Simulation summary

Within DFT-PBEsol, wurtzite GaN co-doped with Li (12.5% of cation sites) and Ti (25% of cation sites) (fully relaxed, single Ga<sub>30</sub>Ti<sub>12</sub>Li<sub>6</sub>N<sub>48</sub> SQS) (remark: not checked against measurements) is found to have a static dielectric constant perpendicular to c at fixed strain of 12.21 and a static dielectric tensor component ε<sub>33</sub> at fixed strain of 17.20. Within rev-vdW-DF2 on r2SCAN+rVV10 geometries, one N2 molecule in non-crystalline SiBCN with 8 atom % H (represented by Si<sub>28</sub>B<sub>24</sub>N<sub>54</sub>C<sub>8</sub>H<sub>10</sub>) (deepest energy well in a single cell, centered 3 Å from the closest atom of the undisturbed matrix, with a closest contact of 2.62 Å between N and H) (remark: not checked against measurements; the glass is a bond-switching model; for the intact gas, which may also react with the glass) is found to have an E<sub>sol</sub> (vs. free gas, < 0 if bound) of -0.30 eV. the gas-phase dissociation Hmmp → CH3OCH2C(CH3)OH + CH3 (parent molecule: 1-methoxy-2-methyl-2-propanol) was studied in r2SCAN-D4//ωB97X-D3(BJ) (remark: not checked against measurements), where its BDE(0 K) equals 3.20 eV. TiO<sub>2</sub> with a rutile-type crystal structure ((110) film clamped to the lattice of SnO2, space group Ima2) was studied in r2SCAN+rVV10 (remark: not checked against measurements), where its strain energy relative to the unstrained cell equals 282.3 meV per formula unit, its ⟨σ<sub>∥</sub>⟩ (tension positive) equals 17.9 GPa, its in-plane epitaxial strain applied through basal lattice constant a (positive for tension) equals 3.56 % and its in-plane strain imposed via lattice parameter c (positive = tensile) equals 8.48 %. the decomposition of surface-bound (CH<sub>3</sub>)<sub>3</sub>CN to surface-bound CH<sub>3</sub>C(CH<sub>2</sub>)(CH<sub>3</sub>)N and hydrogen adatom on W(110) was studied in harmonic transition-state theory on rev-vdW-DF2 (remark: this method missed its lab check on barriers), where its log₁₀ of the forward rate constant k<sub>f</sub> (s⁻¹) at 200 °C equals 5.2, its log₁₀ of the forward rate constant k<sub>f</sub> (s⁻¹) at 300 °C equals 6.5, its log₁₀ of the forward rate constant k<sub>f</sub> (s⁻¹) at 400 °C equals 7.4 and its base-10 logarithm of the per-site reverse rate constant in s⁻¹ at 300 °C and unit coverages equals 3.3. Within HSE06 (partly with r2SCAN force constants) + T-matrix and Boltzmann transport, Bi on Ga's site in wurtzite GaN [P63mc] (neutral, 1e20 defects/cm³) (remark: the same calculation in r2SCAN missed its lab check) is found to have an average inverse relaxation time for phonon-defect scattering at 1 THz (force-constant change ΔK only) of 0.44 ns⁻¹, an average inverse relaxation time for phonon-defect scattering at 1.5 THz (force-constant change ΔK only) of 2.9 ns⁻¹, an average inverse relaxation time for phonon-defect scattering at 2 THz (force-constant change ΔK only) of 16 ns⁻¹, an average inverse relaxation time for phonon-defect scattering at 3 THz (force-constant change ΔK only) of 210 ns⁻¹, an average inverse relaxation time for phonon-defect scattering at 4 THz (force-constant change ΔK only) of 80 ns⁻¹ and an average inverse relaxation time for phonon-defect scattering at 6 THz (force-constant change ΔK only) of 39 ns⁻¹. antipolar orthorhombic Pbca Hf<sub>0.5</sub>Zr<sub>0.5</sub>O<sub>2</sub> with a lanthanum cation fraction of 6.25% and a compensating oxygen-vacancy concentration of 1.56% of O sites (-2% biaxial strain relative to the polar phase's (111) plane, lowest-energy orientation for this phase, one Hf<sub>15</sub>Zr<sub>15</sub>La<sub>2</sub>O<sub>63</sub> SQS cell) was studied in r2SCAN+rVV10, where its average Bader charge of La equals 2.12 e, its average Bader charge of Hf equals 2.72 e, its average Bader charge of Zr equals 2.68 e and its average Bader charge of O equals -1.35 e. Within DFT-r2SCAN, one additional C atom incorporated in an amorphous Ti<sub>42</sub>Si<sub>8</sub>N<sub>50</sub> matrix (single cell, lowest-energy site, Si neighbors at 1.89, 1.91, 1.93 and 1.94 Å, no ZPE) (remark: not checked against measurements; a site's energy may be too low, if the glass itself settled; a learned potential made the glass) is found to have a solution energy at the most stable site (per atom, from diamond) of 0.02 eV. Within rev-vdW-DF2, TaCl<sub>5</sub> on a (2×2)-O overlayer at fcc hollows on Ir(111), θ_O = 1/4 ML (coverage 0.98 × 10¹⁴ cm⁻², molecular state) (remark: not checked against measurements; at best metastable, as a reacted form is lower in r2SCAN+rVV10; a bond of the surface opens) is found to have a ΔE<sub>ads</sub> (negative means binding) of -2.48 eV. Within HSE06 on r2SCAN geometries, a Ga atom (bonded to 5 O at 1.87 to 1.96 Å) (the higher in coupling of 2 such) in amorphous Ga2O3 (defect-free, quenched sample 3) (remark: such values missed their lab check; a learned potential made the glass) is found to have a nuclear quadrupole coupling constant C_Q of ⁷¹Ga of 15.4 MHz. Within LDA on r2SCAN geometries, the coherent twin boundary on (111) in InP [F-43m] (a rotation twin, under 3% compressive strain along the plane's normal, counting the work against that constant stress) is found to have an electron potential-energy step across the fault, towards the cation face of 0.010 eV. Within RPBE on rescaled r2SCAN geometries, N trapped at a vacancy in ruthenium [P6<sub>3</sub>/mmc] (exposed to NH<sub>3</sub> and H<sub>2</sub> at 1 bar each, equilibrium vacancy population, compound formation suppressed) (remark: not checked against measurements) is found to have a log10 of the nitrogen solubility (atoms per host atom) at 100 °C of -53.4, a log10 of the nitrogen solubility (atoms per host atom) at 400 °C of -28.9 and a log10 of the nitrogen solubility (atoms per host atom) at 800 °C of -17.3. Within PBE0-D3(BJ), the gas-phase reaction InF3(CO) → InF3 + CO (remark: this method missed its lab check) is found to have a reaction enthalpy for bond cleavage at 298 K of 45.6 kJ mol⁻¹ and a ΔS(298 K, 1 bar) for the reaction of 122 J/(mol K). Within ωB97M-V//ωB97X-D3(BJ), the gas-phase dissociative electron attachment e⁻ + Ru(C6H6)(cod) → Ru(cod)⁻ + C6H6 (cod: 1,5-cyclooctadiene) (remark: not checked against measurements) is found to have a 0 K thermochemical threshold energy of 2.47 eV. gaseous Mo(NtBu)2I2 was studied in PBE0-D3(BJ), where its distance from the central Mo to the ligand N atom equals 1.711 Å, its distance from the central Mo to the ligand I atom equals 2.642 Å, its intrinsic atomic orbital charge on the central Mo equals 1.08 e and its q<sub>Bader</sub>(Mo), central atom equals 1.93 e. Sn on Hf's site next to a vacancy of O in monoclinic HfO2 [P21/c] (on the O site with 3 Hf neighbours at a mean 2.08 Å, net spin 1 μB at charge +1 and 0 μB at charge 0) was studied in HISS (remark: one charge is never the lowest (negative U); this method missed its lab check), where its trap level E<sub>t</sub> − E<sub>v</sub> (+/0) equals 3.40 eV and its trap depth E<sub>c</sub> − E<sub>t</sub> (+/0) equals 3.18 eV. Within HSE06 (partly with r2SCAN force constants) + T-matrix and Boltzmann transport, a Fe dopant on a C site in 3C-silicon carbide [F-43m] (q = +1, S = 1/2, Fe displaced into an interstitial-vacancy-like configuration, defect density 1e20 cm⁻³, without electron-phonon scattering) (remark: the same calculation in r2SCAN missed its lab check on dopants that give free carriers; the defect's scattering is probably a little low; leaves out scattering by the defect's spin or reorientation; may not be converged in the phonon mesh; from a small supercell, whose images affect the defect strongly) is found to have a drop in κ<sub>lat</sub> at T = 300 K of 67 % and an excess thermal resistivity at 300 K of 3.8 m K/kW. Within DFT-PBEsol, tetragonal (P42/nmc) ZrO<sub>2</sub> co-doped with 3.12 at.% Y and 3.12 at.% V (cation basis) (fully relaxed, single Zr<sub>30</sub>YVO<sub>64</sub> SQS) (remark: the same calculation in r2SCAN+rVV10 missed its lab check) is found to have a mean strain-clamped static permittivity, electronic plus ionic of 43.7, a smallest principal static relative permittivity, strain-clamped of 22.4, an intermediate principal value of the clamped static dielectric tensor of 52.7 and a highest principal component of the static clamped-strain permittivity of 55.9. Within HSE06 on r2SCAN geometries, an O atom (bonded to 1 In, 1 Ga and 1 Zn; 3.22 Å from the defect) at interstitial H (charge +1; as a hydroxyl; nearest metals Zn at 2.4 Å, Ga at 2.5 Å, In at 2.8 Å, In at 2.9 Å and Zn at 2.9 Å) in InGaZnO<sub>4</sub> in the amorphous state (remark: such values missed their lab check; a learned potential made the glass; includes a lasting rearrangement of the glass) is found to have a ¹⁷O quadrupole coupling constant (C_Q) of 4.53 MHz. A B interstitial in zinc-blende aluminum antimonide was studied in r2SCAN+rVV10 (remark: the guest may have taken a host atom's site), where its Bader charge on B for defect charge state q = +1 equals -0.42 e. A Bi dopant on an Al site in wurtzite aluminum nitride (uncharged defects at 1E20/cm3, mean over crystal directions) was studied in PBEsol (partly with r2SCAN force constants) + T-matrix and Boltzmann transport (remark: the same calculation in r2SCAN missed its lab check), where its phonon thermal conductivity k<sub>ph</sub> at 300 K for a Casimir length of 20 nm equals 26.6 W/(m·K), its phonon thermal conductivity k<sub>ph</sub> at 300 K for a Casimir length of 100 nm equals 51.4 W/(m·K) and its phonon thermal conductivity k<sub>ph</sub> at 300 K for a Casimir length of 1000 nm equals 71.2 W/(m·K). Within r2SCAN-D4/SMD//B3LYP-D4, H<sub>3</sub>O⁺-mediated Si–O bond hydrolysis in Si(OH)<sub>3</sub>–OSiH<sub>3</sub> (SiO<sub>2</sub> cluster model) in aqueous solution (no further explicit waters, etchant at 1 mol/L, associative path) (remark: this method missed its lab check; with so few waters the separated reactants lie too high, so the etchant seems too reactive) is found to have a ΔG<sub>RC</sub> relative to isolated reactants (T = 25 °C) of -2.0 kJ mol⁻¹, a Gibbs free energy of the first transition state (Si-O bond formation) relative to the separated reactants at 25 °C of 79.7 kJ mol⁻¹, a G(adduct intermediate) − G(separated reactants) at 25 °C of 53.1 kJ mol⁻¹, a ΔG of TS2 vs. separated reactants (Si–O cleavage, 25 °C) of 62.6 kJ mol⁻¹ and a relative Gibbs energy of the post-reaction complex (25 °C, separated reactants as zero) of 27.8 kJ mol⁻¹. Within PBE0-D3(BJ)//ωB97X-D3(BJ), dissociative ionization of gaseous TiCl(NH<sub>2</sub>)<sub>3</sub> into Ti(NH<sub>2</sub>)<sub>3</sub> + Cl⁺ + 2 e⁻ by electron impact (remark: not checked against measurements) is found to have a 0 K thermochemical threshold energy of 17.44 eV. Within LAK ΔSCF on r2SCAN geometries, an In atom (with a share of the trapped electrons; neighbours O at 2.13, 2.24 and 2.24 Å; nearest metal In at 2.82 Å; 2.6 Å from the defect) at interstitial H (charge -1; as a hydroxyl; nearest metals Ga at 2.4 Å, Ga at 2.5 Å, In at 2.6 Å, Ga at 2.7 Å and In at 2.9 Å) in amorphous mixed oxide of indium, gallium and zinc in the atomic proportions 1:4:1 (remark: not checked against measurements; a learned potential made the glass; metals trap two of the electrons, and in HSE06 such forms are almost never as stable as charge +1; includes a lasting rearrangement of the glass; without the cell's charged background, about 0.2 eV higher per unit of positive charge) is found to have an In 3d core-level binding energy shift relative to the In average in the defect-free film of -0.06 eV. an O vacancy in amorphous In-Zn oxide (In:Zn = 1:2) (156-atom sample no. 3) was studied in DFT-r2SCAN (remark: a learned potential made the glass; not checked against measurements), where its long-range migration barrier from the lowest-energy site, charge state +2 equals 1.28 eV. H<sub>2</sub>O adsorbed on TiN(111) with O occupying all sites of the next N layer (coverage 1.08 × 10¹⁴ cm⁻², molecular state) was studied in RPBE (remark: not checked against measurements; an idealized termination), where its ΔE<sub>ads</sub> (negative means binding) equals 0.08 eV. Within RPBE, diffusion of Co through the fcc Cu lattice (remark: the same calculation in r2SCAN missed its lab check) is found to have an Arrhenius activation energy for diffusion, including any point-defect formation term of 1.84 eV. Ti-doped wurtzite Al<sub>0.67</sub>Sc<sub>0.33</sub>N with Ti on 6.25% of cation sites and charge-compensating vacancies on 2.08% of cation sites (fully relaxed, one Al<sub>28</sub>Sc<sub>16</sub>Ti<sub>3</sub>N<sub>48</sub> SQS, uniform switching through the layered hexagonal (P6_3/mmc) structure) was studied in DFT-PBEsol (remark: not checked against measurements), where its polarisation switching barrier equals 19.5 meV per formula unit, its relative energy of the reversed state (initial state = 0, dopants not redistributed) equals 9.9 meV per formula unit and its spontaneous polarization P<sub>s</sub> (half the switched charge along c) equals 81.8 μC cm⁻². gaseous Zn(dmae)2 (name: bis(2-dimethylaminoethoxo)zinc) was studied in ωB97X-D3(BJ), where its zero-point energy correction equals 7.929 eV. Within HSE06 on r2SCAN geometries, a Zn atom (neighbours O at 1.93, 1.95 and 1.96 Å; H at 1.68 Å; nearest metal Zn at 2.89 Å; 1.68 Å from the defect) at interstitial H (charge 0; as H on metal; nearest metals Zn at 1.7 Å, Zn at 1.9 Å, Ga at 2.9 Å, Zn at 3.6 Å and Ga at 3.7 Å) in amorphous gallium-zinc oxide (1:2 Ga:Zn) (remark: a learned potential made the glass; the structure isn't a minimum in HSE06; the isotropic part lacks core polarization; this form is never the stable one in HSE06) is found to have an isotropic value of the ⁶⁷Zn hyperfine A tensor of -64.7 MHz, a zinc-67 principal hyperfine parameter A of smallest magnitude of -45.6 MHz, a zinc-67 principal hyperfine parameter A of intermediate magnitude of -62.8 MHz and a ⁶⁷Zn hyperfine tensor eigenvalue of greatest magnitude of -85.6 MHz. Within r2SCAN+rVV10 with HSE06 band edges, a Ni interstitial in 3R-molybdenum disulphide [R3m] (remark: a lower state may be missing; less sure for a partly filled d or f shell) is found to have a trap level E<sub>t</sub> − E<sub>v</sub> (+/0) of 0.17 eV and a trap depth E<sub>c</sub> − E<sub>t</sub> (+/0) of 1.25 eV. An O atom (bonded to 1 In and 2 Ga; 3.06 Å from the defect) at an O vacancy (charge +2; the missing O was bonded to 1 In and 2 Ga; nearest metals Ga at 2.1 Å, In at 2.1 Å, Ga at 2.2 Å, Ga at 2.6 Å and Ga at 3.4 Å) in amorphous indium-gallium oxide (1:2 In:Ga) was studied in LAK on r2SCAN geometries (remark: such values missed their lab check; a learned potential made the glass; includes a lasting rearrangement of the glass), where its ¹⁷O quadrupole coupling constant (C_Q) equals 4.65 MHz.